Calculations on tetragonal Co8In (I4/mmm) with r²SCAN yield a Co 3d projected DOS at the Fermi level (states/eV per Co atom) of 0.55, an In 5s projected DOS at the Fermi level (states/eV per In atom) of 0.054 and an In 5p projected DOS at the Fermi level (states/eV per In atom) of 0.22.

Calculations on monoclinic Na2Mn2PdO6 (C2/m) with r2SCAN+U yield a m_h* (3° from a) of 4.5 m₀, a hole effective mass along b of 20 m₀ and a hole mass 3° off the ab-plane normal of 24 m₀.

With r²SCAN, we obtain for Sc2MoMn3 (C2/m) a normalized volume derivative of the magnetic moment, (V/M)(dM/dV) of 1.50 and a bulk modulus (K) of 75.7 GPa.

With r²SCAN, we obtain for tetragonal SrNi4Sn2 (I4/mcm) a 3d-projected electron count per Ni site in the occupied bands of 9.0, a DOS-weighted average of E − E_F over occupied Ni 3d states of -1.66 eV, a 5s-projected electron count per Sn site in the occupied bands of 1.5, a DOS-weighted average of E − E_F over occupied Sn 5s states of -8.13 eV, a 5p-projected electron count per Sn site in the occupied bands of 3.3 and a DOS-weighted average of E − E_F over occupied Sn 5p states of -3.39 eV.

With r²SCAN, we obtain for rhombohedral Na4InRh3O8 (R-3m) an energy spacing of the two uppermost valence bands of 0.13 eV.

With r2SCAN+U+rVV10, we obtain for rhombohedral Co3TeO8 (R-3m) a Bader volume averaged over Co sites of 7.2 Å3, a Bader volume averaged over Te sites of 8.8 Å3 and a Bader volume averaged over O sites of 12.0 Å3.

With r2SCAN+rVV10, we obtain for Li3CeTh2Te6 (C2/m) an abs(m_spin) on Ce (SOC) of 1.09 μB.

Calculations on trigonal NaMnNpBr6 (P-31c) with HSE06 yield a theoretical direct band gap of 3.80 eV.

Calculations on Sc6Ir5Pd (Cmmm) with r²SCAN yield a heat of formation of -1.1 eV/atom.

Calculations on monoclinic C15H20BrNO3 (P2_1) with r2SCAN+rVV10 yield a heat of formation of -0.2 eV/atom.

With r²SCAN, we obtain for Ti2MoSb (P4/mmm) a heat of formation of -0.4 eV/atom.

Calculations on SrCa2RhO6 (P21/c) with r²SCAN yield a Bader volume averaged over Sr sites of 16.2 Å3, a Bader volume averaged over Ca sites of 12.1 Å3, a Bader volume averaged over Rh sites of 9.6 Å3 and a Bader volume averaged over O sites of 14.2 Å3.

Calculations on monoclinic Zr4CTe5 (C2/m) with r2SCAN+rVV10 yield a theoretical electronic band gap E_g with SOC included of 0.00 eV.

Calculations on tetragonal Mg2Rh2Zn (P4/mbm) with r²SCAN yield an electric field gradient V_zz at Zn of 11.4 ×10²¹ V/m², an electric field gradient asymmetry η at the zinc nucleus of 0.00, a magnitude of the Zn quadrupole coupling constant of 33.7 MHz and a frequency of the uppermost Zn NQR line of 10.1 MHz.

With HSE06, we obtain for MgZnTe2 (P-4m2) a theoretical direct band gap of 2.55 eV, a theoretical electronic band gap E_g with SOC included of 2.25 eV and a theoretical minimum direct band gap with spin-orbit coupling of 2.25 eV.

With r²SCAN, we obtain for orthorhombic La2RhIr (Amm2) an elastic modulus c44 of 19.6 GPa, an elastic modulus c55 of 37.0 GPa and an elastic modulus c66 of 16.0 GPa.

Calculations on CsNaWBr6 (P-31c) with r2SCAN+U+rVV10 yield a mean net atomic charge of Cs from Bader analysis of 0.88 e, a mean net atomic charge of Na from Bader analysis of 0.87 e, a mean net atomic charge of W from Bader analysis of 1.88 e and a mean net atomic charge of Br from Bader analysis of -0.60 e.

Calculations on C16H20Cu2MgN2O22 (P-1) with r2SCAN+rVV10 yield an elastic modulus c24 of -9.4 GPa, an elastic modulus c25 of -3.5 GPa, an elastic modulus c26 of 7.6 GPa, an elastic modulus c34 of -16.5 GPa, an elastic modulus c35 of 5.9 GPa and an elastic modulus c36 of -1.8 GPa.

Calculations on monoclinic SrLaY2S4 (P2/m) with r²SCAN yield a D(E_F) of 0.41 per eV per atom.

With r²SCAN, we obtain for Ba7IrAu3 (Cm) a shear modulus of elasticity of 7.5 GPa, an E-modulus of 20.2 GPa, a Poisson's ratio (μ) of 0.34, a ρ of 6.56 g/cc, a bulk modulus (K) of 20.4 GPa and a universal elastic anisotropy index of 0.84.

Calculations on triclinic C9H7Cl2NO (P-1) with r2SCAN+rVV10 yield a mean net atomic charge of C from Bader analysis of 0.20 e, a mean net atomic charge of H from Bader analysis of 0.25 e, a mean net atomic charge of O from Bader analysis of -1.21 e, a mean net atomic charge of N from Bader analysis of -1.37 e and a mean net atomic charge of Cl from Bader analysis of -0.49 e.

With r²SCAN, we obtain for tetragonal CuGaCl4 (P-42c) a magnitude of the Ga quadrupole coupling constant of 1.25 MHz, a frequency of the uppermost Ga NQR line of 0.685 MHz, an electric field gradient V_zz at Cl of 16.5 ×10²¹ V/m², an electric field gradient asymmetry η at the chlorine nucleus of 0.60, a magnitude of the Cl quadrupole coupling constant of 32.5 MHz and a frequency of the uppermost Cl NQR line of 17.2 MHz.

With HSE06, we obtain for CsLuZnSe3 (Cmcm) a theoretical band gap of 3.1 eV.

Calculations on Rb2Np(PO4)2 (P-3) with r2SCAN+U yield a theoretical direct band gap of 2.66 eV and a theoretical electronic band gap E_g with SOC included of 2.55 eV.

Calculations on monoclinic LiMoBr6 (C2/m) with r2SCAN+U+rVV10 yield a heat of formation of -0.8 eV/atom.

With r²SCAN, we obtain for hexagonal Sr2Cu3Al6 (P-62m) an electric field gradient V_zz at Sr of -0.37 ×10²¹ V/m², an electric field gradient asymmetry η at the strontium nucleus of 0.00, a magnitude of the Sr quadrupole coupling constant of 2.71 MHz, a frequency of the uppermost Sr NQR line of 0.452 MHz, an electric field gradient V_zz at Cu of -1.25 ×10²¹ V/m² and an electric field gradient asymmetry η at the copper nucleus of 0.76.

With r²SCAN, we obtain for monoclinic Ca2PtInO6 (P2_1/c) a Ca 3d projected DOS at the Fermi level (states/eV per Ca atom) of 0.049, a Pt 5d projected DOS at the Fermi level (states/eV per Pt atom) of 1.48, an In 5s projected DOS at the Fermi level (states/eV per In atom) of 0.012, an In 5p projected DOS at the Fermi level (states/eV per In atom) of 0.021 and an O 2p projected DOS at the Fermi level (states/eV per O atom) of 0.43.

With HSE06, we obtain for Cs2Na2NpS4 (C2/m) a theoretical direct band gap of 2.78 eV.

With r2SCAN+rVV10, we obtain for C17H12BrNO (P-1) a shear modulus of elasticity of 6.4 GPa, an E-modulus of 16.4 GPa, a Poisson's ratio (μ) of 0.29, a ρ of 1.69 g/cc, a bulk modulus (K) of 12.2 GPa and a universal elastic anisotropy index of 2.7.

Calculations on hexagonal YHfNi2P2 (P6_3/mmc) with r²SCAN yield a CIELAB lightness of 67, an a* (CIELAB colour) of 13, a b* coordinate in CIELAB colour space of 1 and a C* (CIELAB color) of 13.

Calculations on monoclinic ScMoO4F (C2/m) with r2SCAN+SOC yield a hole-band spin splitting of 0.00 meV, a k-linear spin-splitting coefficient of the valence band of 0.00 eV Å, a SOC-induced conduction-band spin splitting of 0.00 meV and a spin-splitting strength α in the conduction band of 0.00 eV Å.

Calculations on tetragonal Zr2TiAs2 (P4/mbm) with r²SCAN yield an average imaginary part of the interband relative permittivity (800–2500 nm) of 42.